According to detailed balance with unit sticking on rev-vdW-DF2, CuCl on the Al-terminated (001) surface of θ-phase CuAl2 (remark: this method missed its lab check on binding energies; some starts fell apart, so it may be short-lived) has a common logarithm of the desorption rate coefficient k_des in s⁻¹ at 200 °C of -18.7, a common logarithm of the desorption rate coefficient k_des in s⁻¹ at 300 °C of -12.7 and a common logarithm of the desorption rate coefficient k_des in s⁻¹ at 400 °C of -8.5.
At the detailed balance with unit sticking on rev-vdW-DF2 level, Mo(PhEt)2 adsorbed on Mo(321) (PhEt: ethylbenzene) (remark: this method missed its lab check on binding energies) shows a common logarithm of the desorption rate coefficient k_des in s⁻¹ at 200 °C of -44.2, a common logarithm of the desorption rate coefficient k_des in s⁻¹ at 300 °C of -33.4 and a common logarithm of the desorption rate coefficient k_des in s⁻¹ at 400 °C of -25.8.
At the detailed balance with unit sticking on r2SCAN+rVV10//rev-vdW-DF2 level, BH2Cl adsorbed on Rh(211) (remark: the same calculation in rev-vdW-DF2 missed its lab check on binding energies; the slab's lower magnetic state isn't used) shows a common logarithm of the desorption rate coefficient k_des in s⁻¹ at 200 °C of -14.1, a common logarithm of the desorption rate coefficient k_des in s⁻¹ at 300 °C of -8.7 and a common logarithm of the desorption rate coefficient k_des in s⁻¹ at 400 °C of -5.0.
According to detailed balance with unit sticking on r2SCAN+rVV10//rev-vdW-DF2, CH3OH* on NiSi(010) (Ni/Si termination, cell with b < a < c) (remark: the same calculation in rev-vdW-DF2 missed its lab check on binding energies) has a common logarithm of the desorption rate coefficient k_des in s⁻¹ at 200 °C of 5.5, a common logarithm of the desorption rate coefficient k_des in s⁻¹ at 300 °C of 7.3 and a common logarithm of the desorption rate coefficient k_des in s⁻¹ at 400 °C of 8.6.
According to detailed balance with unit sticking on r2SCAN+rVV10//rev-vdW-DF2, the HN(CH3)2–MoSi2(110) adsorption system (tetragonal substrate, molybdenum/silicon surface termination) (remark: the same calculation in rev-vdW-DF2 missed its lab check on binding energies) has a common logarithm of the desorption rate coefficient k_des in s⁻¹ at 200 °C of 2.9, a common logarithm of the desorption rate coefficient k_des in s⁻¹ at 300 °C of 5.3 and a common logarithm of the desorption rate coefficient k_des in s⁻¹ at 400 °C of 7.0.
At the detailed balance with unit sticking on optB88-vdW//rev-vdW-DF2 level, AlH(CH3)Cl on Al/Rh-terminated RhAl(110) (remark: the same calculation in rev-vdW-DF2 missed its lab check on binding energies) shows a common logarithm of the desorption rate coefficient k_des in s⁻¹ at 200 °C of -9.4, a common logarithm of the desorption rate coefficient k_des in s⁻¹ at 300 °C of -4.8 and a common logarithm of the desorption rate coefficient k_des in s⁻¹ at 400 °C of -1.6.
At the detailed balance with unit sticking on optB88-vdW//rev-vdW-DF2 level, Co(CH2CHCH2)(CO)3(ads) on CoSi2(111) with Si termination (remark: the same calculation in rev-vdW-DF2 missed its lab check on binding energies; an adsorbed state has a lower form, perhaps behind a barrier) shows a common logarithm of the desorption rate coefficient k_des in s⁻¹ at 200 °C of 10.5, a common logarithm of the desorption rate coefficient k_des in s⁻¹ at 300 °C of 11.6 and a common logarithm of the desorption rate coefficient k_des in s⁻¹ at 400 °C of 12.4.
At the detailed balance with unit sticking on r2SCAN+rVV10//rev-vdW-DF2 level, cyclo-CH2CH2CH2CH2CH2 adsorbed on the Al/Ni-terminated NiAl(110) surface (remark: the same calculation in rev-vdW-DF2 missed its lab check on binding energies) shows a common logarithm of the desorption rate coefficient k_des in s⁻¹ at 200 °C of 11.5, a common logarithm of the desorption rate coefficient k_des in s⁻¹ at 300 °C of 12.1 and a common logarithm of the desorption rate coefficient k_des in s⁻¹ at 400 °C of 12.5.
According to detailed balance with unit sticking on rev-vdW-DF2, C2H6 adsorbed on Ir(111) (remark: this method missed its lab check on binding energies) has a common logarithm of the desorption rate coefficient k_des in s⁻¹ at 200 °C of 11.6, a common logarithm of the desorption rate coefficient k_des in s⁻¹ at 300 °C of 11.9 and a common logarithm of the desorption rate coefficient k_des in s⁻¹ at 400 °C of 12.2.
According to detailed balance with unit sticking on rev-vdW-DF2, AlCpI2 adsorbed on Al-terminated γ-TiAl(110) (remark: this method missed its lab check on binding energies; some starts fell apart, so it may be short-lived) has a common logarithm of the desorption rate coefficient k_des in s⁻¹ at 200 °C of -2.5, a common logarithm of the desorption rate coefficient k_des in s⁻¹ at 300 °C of 1.0 and a common logarithm of the desorption rate coefficient k_des in s⁻¹ at 400 °C of 3.4.
At the detailed balance with unit sticking on rev-vdW-DF2 level, a Si3H8 surface species on C54-TiSi2(131) with Si and Ti in the outermost layer (axis lengths a < b < c) (remark: this method missed its lab check on binding energies) shows a common logarithm of the desorption rate coefficient k_des in s⁻¹ at 200 °C of -4.1, a common logarithm of the desorption rate coefficient k_des in s⁻¹ at 300 °C of 0.1 and a common logarithm of the desorption rate coefficient k_des in s⁻¹ at 400 °C of 3.0.
According to detailed balance with unit sticking on r2SCAN+rVV10//rev-vdW-DF2, N2H4 adsorbed on the Ru(10-11) surface (remark: the same calculation in rev-vdW-DF2 missed its lab check on binding energies) has a common logarithm of the desorption rate coefficient k_des in s⁻¹ at 200 °C of -3.4, a common logarithm of the desorption rate coefficient k_des in s⁻¹ at 300 °C of 0.1 and a common logarithm of the desorption rate coefficient k_des in s⁻¹ at 400 °C of 2.6.
According to detailed balance with unit sticking on optB88-vdW//rev-vdW-DF2, CH3NH2 on Al/Sc-terminated Al3Sc(111) (remark: the same calculation in rev-vdW-DF2 missed its lab check on binding energies) has a common logarithm of the desorption rate coefficient k_des in s⁻¹ at 200 °C of 4.4, a common logarithm of the desorption rate coefficient k_des in s⁻¹ at 300 °C of 6.4 and a common logarithm of the desorption rate coefficient k_des in s⁻¹ at 400 °C of 7.8.
According to detailed balance with unit sticking on rev-vdW-DF2, AlH2(CH3)(ads) on Al3Ta(110) with Al termination (remark: this method missed its lab check on binding energies) has a common logarithm of the desorption rate coefficient k_des in s⁻¹ at 200 °C of -4.7, a common logarithm of the desorption rate coefficient k_des in s⁻¹ at 300 °C of -0.8 and a common logarithm of the desorption rate coefficient k_des in s⁻¹ at 400 °C of 1.9.
According to detailed balance with unit sticking on optB88-vdW//rev-vdW-DF2, TiF4 on N/Ti-terminated TiN(100) (remark: the same calculation in rev-vdW-DF2 missed its lab check on binding energies) has a common logarithm of the desorption rate coefficient k_des in s⁻¹ at 200 °C of -16.1, a common logarithm of the desorption rate coefficient k_des in s⁻¹ at 300 °C of -10.2 and a common logarithm of the desorption rate coefficient k_des in s⁻¹ at 400 °C of -6.1.
At the detailed balance with unit sticking on r2SCAN+rVV10//rev-vdW-DF2 level, WOCl2* on Si-terminated t-WSi2(112) (remark: the same calculation in rev-vdW-DF2 missed its lab check on binding energies; may be bound too weakly, as this method favours another spin; some starts fell apart, so it may be short-lived) shows a common logarithm of the desorption rate coefficient k_des in s⁻¹ at 200 °C of -27.1, a common logarithm of the desorption rate coefficient k_des in s⁻¹ at 300 °C of -19.1 and a common logarithm of the desorption rate coefficient k_des in s⁻¹ at 400 °C of -13.5.
According to detailed balance with unit sticking on RPBE//rev-vdW-DF2, CpH adsorbed on Ni-terminated δ-Ni2Si(100) (axes b < a < c) (remark: the same calculation in rev-vdW-DF2 missed its lab check on binding energies) has a common logarithm of the desorption rate coefficient k_des in s⁻¹ at 200 °C of 8.1, a common logarithm of the desorption rate coefficient k_des in s⁻¹ at 300 °C of 9.8 and a common logarithm of the desorption rate coefficient k_des in s⁻¹ at 400 °C of 10.9.
According to detailed balance with unit sticking on r2SCAN+rVV10//rev-vdW-DF2, CO2 on Si-terminated MnP-type RhSi(011), axes b < a < c (remark: the same calculation in rev-vdW-DF2 missed its lab check on binding energies) has a common logarithm of the desorption rate coefficient k_des in s⁻¹ at 200 °C of 6.8, a common logarithm of the desorption rate coefficient k_des in s⁻¹ at 300 °C of 8.4 and a common logarithm of the desorption rate coefficient k_des in s⁻¹ at 400 °C of 9.5.
At the detailed balance with unit sticking on RPBE//rev-vdW-DF2 level, AlH2(N(CH3)2) adsorbed on Al-terminated RuAl(100) (remark: the same calculation in rev-vdW-DF2 missed its lab check on binding energies) shows a common logarithm of the desorption rate coefficient k_des in s⁻¹ at 200 °C of -0.1, a common logarithm of the desorption rate coefficient k_des in s⁻¹ at 300 °C of 3.1 and a common logarithm of the desorption rate coefficient k_des in s⁻¹ at 400 °C of 5.3.
According to detailed balance with unit sticking on optB88-vdW//rev-vdW-DF2, SiF(CH3)3 adsorbed on the Pt(111) surface (remark: the same calculation in rev-vdW-DF2 missed its lab check on binding energies) has a common logarithm of the desorption rate coefficient k_des in s⁻¹ at 200 °C of 9.3, a common logarithm of the desorption rate coefficient k_des in s⁻¹ at 300 °C of 10.3 and a common logarithm of the desorption rate coefficient k_des in s⁻¹ at 400 °C of 11.0.
According to detailed balance with unit sticking on r2SCAN+rVV10//rev-vdW-DF2, H2O2 adsorbed on Ni(111) (remark: the same calculation in rev-vdW-DF2 missed its lab check on binding energies) has a common logarithm of the desorption rate coefficient k_des in s⁻¹ at 200 °C of 8.1, a common logarithm of the desorption rate coefficient k_des in s⁻¹ at 300 °C of 9.3 and a common logarithm of the desorption rate coefficient k_des in s⁻¹ at 400 °C of 10.1.
According to detailed balance with unit sticking on r2SCAN+rVV10//rev-vdW-DF2, CpH adsorbed on Si-terminated PtSi(011) (axes b < a < c) (remark: the same calculation in rev-vdW-DF2 missed its lab check on binding energies) has a common logarithm of the desorption rate coefficient k_des in s⁻¹ at 200 °C of -8.4, a common logarithm of the desorption rate coefficient k_des in s⁻¹ at 300 °C of -3.8 and a common logarithm of the desorption rate coefficient k_des in s⁻¹ at 400 °C of -0.5.
At the detailed balance with unit sticking on optB88-vdW//rev-vdW-DF2 level, HMe-amd adsorbed on Cu(111) (HMe-amd: N,N'-dimethylacetamidine) (remark: the same calculation in rev-vdW-DF2 missed its lab check on binding energies) shows a common logarithm of the desorption rate coefficient k_des in s⁻¹ at 200 °C of 6.5, a common logarithm of the desorption rate coefficient k_des in s⁻¹ at 300 °C of 8.3 and a common logarithm of the desorption rate coefficient k_des in s⁻¹ at 400 °C of 9.6.
According to detailed balance with unit sticking on r2SCAN+rVV10//rev-vdW-DF2, Mo((CH3)3CN)2(N(CH3)2)2 adsorbed on Si-terminated Mo3Si(110) (remark: the same calculation in rev-vdW-DF2 missed its lab check on binding energies) has a common logarithm of the desorption rate coefficient k_des in s⁻¹ at 200 °C of -11.0, a common logarithm of the desorption rate coefficient k_des in s⁻¹ at 300 °C of -4.9 and a common logarithm of the desorption rate coefficient k_des in s⁻¹ at 400 °C of -0.7.